| formula | space group | case | theory | remark | result |
|---|---|---|---|---|---|
| hexagonal aluminum phosphide | P-6m2, #187 | - | r2SCAN-L | - | N(E) within ~0.2 eV of E_F 0.304 states/eV per atom; average v_F 11.13 10⁵ m/s; energy difference ΔE with respect to the zincblende phase 619.5 meV/atom |
| HfCuSn | P63mc | - | r2SCAN+SOC | - | N(E) within ~0.2 eV of E_F 0.351 states/eV per atom |
| BaCuAl2 | R-3m | - | DFT (r2SCAN) | - | N(E) within ~0.2 eV of E_F 0.720 states/eV per atom; average v_F 4.465 10⁵ m/s; Drude plasma energy ħω_p averaged over directions 4.720 eV; bulk resistivity × MFP, directional mean 13.54 10⁻¹⁶ Ω m²; resistivity–mean free path product in the basal plane 12.13 10⁻¹⁶ Ω m²; ρ × λ parallel to the c axis 17.63 10⁻¹⁶ Ω m² |
| orthorhombic Sc₂NiSb | Amm2, #38 | - | hybrid DFT (HSE06) | - | N(E) within ~0.2 eV of E_F 0.385 states/eV per atom; average v_F 4.101 10⁵ m/s; Hill-averaged shear modulus G_H 53.94 GPa; Young's modulus (Voigt–Reuss–Hill average) 136.2 GPa; Hill-averaged Poisson ratio 0.262; longitudinal sound speed in the polycrystalline material 5.465 km s⁻¹ |
| TiNb3C2N2 | I4/mmm | - | rev-vdW-DF2 | - | N(E) within ~0.2 eV of E_F 0.410 states/eV per atom |
| rhombohedral BaNiLiGa | R3m, #160 | - | DFT (r2SCAN) | - | N(E) within ~0.2 eV of E_F 0.772 states/eV per atom; average v_F 3.044 10⁵ m/s |
| cubic MgNi₂Sb | Fm-3m, #225 | - | MS2 | - | N(E) within ~0.2 eV of E_F 0.405 states/eV per atom; average v_F 6.514 10⁵ m/s |
| orthorhombic Ta₃Mo₅ | Cmmm, #65 | - | DFT-LDA | - | N(E) within ~0.2 eV of E_F 0.525 states/eV per atom |
| tetragonal Co₂HfSi₂ | I4/mmm, #139 | under biaxial strain of -1.5% in the (100) plane | r2SCAN+SOC | - | N(E) within ~0.2 eV of E_F 0.443 states/eV per atom; strain energy 7.337 meV/atom; direction-averaged in-plane stress σ_ip (positive for tension) -6.077 GPa |
| NbRh5 | Cmmm | +2.4% biaxial strain in the (001) plane | r2SCAN+SOC | - | N(E) within ~0.2 eV of E_F 0.828 states/eV per atom; strain energy 20.86 meV/atom; direction-averaged in-plane stress σ_ip (positive for tension) 9.159 GPa |
| RbSrMg4 | F-43m | on the lattice of BaSrMg4 | DFT-LDA | doubtful | N(E) within ~0.2 eV of E_F 0.802 states/eV per atom |
| tetragonal ZrTaNb₂Ge₂ | P4mm, #99 | - | DFT (r2SCAN) | - | N(E) within ~0.2 eV of E_F 0.381 states/eV per atom |
| tetragonal VAuGa₂ | P4/mmm, #123 | - | hybrid DFT (HSE06) | - | N(E) within ~0.2 eV of E_F 0.297 states/eV per atom; average v_F 4.635 10⁵ m/s |
| Sc2Zr2Ag | I4/mmm | - | DFT-LDA | - | N(E) within ~0.2 eV of E_F 1.337 states/eV per atom |
| trigonal MgYCu₂Si₂ | P-3m1, #164 | lattice fixed to that of MgYPt₂Si₂ | SCAN | - | N(E) within ~0.2 eV of E_F 0.327 states/eV per atom |
| Mn2CoGa | P4mm | - | SCAN | - | N(E) within ~0.2 eV of E_F 0.539 states/eV per atom; average v_F 3.345 10⁵ m/s; spin polarisation in the vicinity of the Fermi level -13.82 %; maximum spin magnetic moment on a single atom 3.258 Bohr magnetons |
| Y3LuB4 | Cm | +1.6% biaxial strain in the (001) plane | DFT-LDA | - | N(E) within ~0.2 eV of E_F 0.669 states/eV per atom |
| tetragonal Ba₂AgAu₄Sb₃ | P-4m2, #115 | - | rev-vdW-DF2 | - | N(E) within ~0.2 eV of E_F 0.287 states/eV per atom |
| orthorhombic TaMoSi | Cmcm, #63 | - | DFT (PBEsol) | - | N(E) within ~0.2 eV of E_F 0.502 states/eV per atom; Hill-averaged shear modulus G_H 97.50 GPa; Young's modulus (Voigt–Reuss–Hill average) 256.8 GPa; Drude plasma energy ħω_p averaged over directions 4.369 eV; bulk resistivity × MFP, directional mean 13.28 10⁻¹⁶ Ω m²; Hill-averaged Poisson ratio 0.317 |
| tetragonal NiCu₄ | I4/m, #87 | under biaxial strain of +1.2% in the (001) plane | optPBE-vdW | - | N(E) within ~0.2 eV of E_F 0.439 states/eV per atom; strain energy 1.222 meV/atom; direction-averaged in-plane stress σ_ip (positive for tension) 1.357 GPa |
| hexagonal yttrium disilicide | P6/mmm, #191 | - | hybrid DFT (HSE06) | - | N(E) within ~0.2 eV of E_F 0.580 states/eV per atom; average v_F 6.765 10⁵ m/s |
| tetragonal RhPt₄Al₅ | P4/m, #83 | - | DFT (r2SCAN) | doubtful | N(E) within ~0.2 eV of E_F 0.297 states/eV per atom |
| hexagonal Li₅Se | P-62m, #189 | - | HISS | - | N(E) within ~0.2 eV of E_F 0.319 states/eV per atom |
| trigonal CV₂ | P-3m1, #164 | +2.4% strain along the [11-20] axis, no transverse cell relaxation | DFT (r2SCAN) | - | N(E) within ~0.2 eV of E_F 0.431 states/eV per atom; average v_F 2.314 10⁵ m/s; strain energy 8.675 meV/atom; uniaxial tensile stress (negative in compression) 10.43 GPa |